tetragonal STO [#140], Cu$_{Ti}$, charge -2, spin 1/2, about C1 symmetry, nucleus: Ti with 6 O at 1.80 to 2.06 Å, 3.86 Å from the atom with the most spin
functional: DD-PBE0 on HSE06 geometries
remark: not checked against measurements; some of the distortion may be the host's own
e²qQ/h of ⁴⁷Ti: -17.7 MHz

rutile titanium dioxide, F$_{O}$, charge 0, spin 1/2, about Cs symmetry, nucleus: Ti with 6 O at 1.88 to 2.01 Å, 2.84 Å from the atom with the most spin
functional: r2SCAN on HSE06 geometries
remark: not checked against measurements
e²qQ/h of ⁴⁷Ti: 24.5 MHz